First-principles data

Crystal & Symmetry & Method & G_VRH [GPa] & Hill Young's modulus EH [GPa] & Elastic stiffness c11 [GPa] & Elastic stiffness c12 [GPa] & Elastic stiffness c13 [GPa] \\
\hline
SnSi4C5 & I-4m2, no. 119 & DFT-PBEsol & 154.8 & 369.7 & 447.0 & 29.43 & 129.9 \\